First-principles data

PBEsol predicts that Cu3Fe4O12Y (Im-3) (↑↑↓↓) has a mean distance to the nearest neighbour of 1.918 Å.

PBEsol predicts that ordered Ta0.5Nb0.5SiP (Pm) (with the lattice vectors of TaNbAs2P2) (remark: doubtful: a control may not isolate what it is meant to, or may not be quite as described) has a mean distance to the nearest neighbour of 2.530 Å and a mean distance from the Si site to its first shell of neighbours of 2.947 Å.

r²SCAN predicts that Fe3NiO6 (Cmmm) (-4.5% uniaxial deformation along [001], cell otherwise fixed) has a mean distance to the nearest neighbour of 1.839 Å, a shortest distance from Fe to its first shell of neighbours of 1.770 Å and a longest distance from Fe to its first shell of neighbours of 1.907 Å.

PBEsol gives CoMo2Ti (Imm2) (spin spiral, turn angle 90°) a mean distance to the nearest neighbour of 2.584 Å.

r²SCAN predicts that CoMgRhZr (P-42m) (with the lattice vectors of MgZrRuRh) has a mean distance to the nearest neighbour of 2.736 Å and a mean distance from the Co site to its 8 nearest neighbours of 2.754 Å.

r²SCAN predicts that BaNb2O6 (Pmma) (+1.6% biaxial strain in (010), no Poisson relaxation) has a mean distance to the nearest neighbour of 2.069 Å, a shortest distance from Ba to its first shell of neighbours of 2.823 Å and a longest distance from Ba to its first shell of neighbours of 2.961 Å.

r²SCAN predicts that AuGa12PtSr2 (I4/mmm) (with the lattice vectors of Sr2PtAuAl12) has a mean distance to the nearest neighbour of 2.685 Å and a mean distance from the Ga site to its first shell of neighbours of 2.814 Å.

r²SCAN+rVV10 gives Hf3SnSe7Te (P3m1) (+2.4% biaxial strain in the (0001) plane, other dimensions held) a mean distance to the nearest neighbour of 2.721 Å, a shortest distance from Se to its first shell of neighbours of 2.696 Å and a longest distance from Se to its first shell of neighbours of 2.737 Å.

r²SCAN+rVV10 predicts that H2NTl (P2_1/m) (+1.5% biaxial strain in (001), no Poisson relaxation) has a mean distance to the nearest neighbour of 1.379 Å, a shortest distance from N to its first shell of neighbours of 1.025 Å and a longest distance from N to its first shell of neighbours of 1.025 Å.

r²SCAN predicts that Al3MoRu2 (P4/mmm) (on the lattice of Ti3MoRu2) has a mean distance to the nearest neighbour of 2.625 Å and a mean distance from the Al site to its 8 nearest neighbours of 2.689 Å.

PBEsol gives EuInZn (Imm2) (+1.6% biaxial strain in (001), no Poisson relaxation) a mean distance to the nearest neighbour of 2.929 Å, a shortest distance from In to its first shell of neighbours of 2.759 Å and a longest distance from In to its first shell of neighbours of 3.448 Å.

PBEsol gives FeO4Sr2 (I4/mmm) (spin spiral, turn angle 90°) a mean distance to the nearest neighbour of 2.071 Å.

r²SCAN predicts that Ge6Ru6Ti (P6/mmm) (with the lattice vectors of TiCo6Ge6) has a mean distance to the nearest neighbour of 2.400 Å and a mean distance from the Ru site to its 10 nearest neighbours of 2.470 Å.

PBEsol predicts that alpha-CsO4Re (at a pressure of 4 GPa) (remark: doubtful) has a mean distance to the nearest neighbour of 1.920 Å.

r²SCAN gives Pd7Al (I4/mmm) (+1.6% biaxial strain in the (001) plane, other dimensions held) a mean distance to the nearest neighbour of 2.743 Å, a shortest distance from Pd to its first shell of neighbours of 2.726 Å and a longest distance from Pd to its first shell of neighbours of 2.838 Å.

r²SCAN predicts that GeN2Ti3 (P6_3/mmc) (-2.25% biaxial strain in (11-20), no Poisson relaxation) has a mean distance to the nearest neighbour of 2.161 Å, a shortest distance from Ge to its first shell of neighbours of 2.633 Å and a longest distance from Ge to its first shell of neighbours of 3.004 Å.